Bi₂In₄SeS (I4̄m2, no. 119) by DFT-r2SCAN → density of states within about 0.2 eV of the Fermi level 0.282 states/eV per atom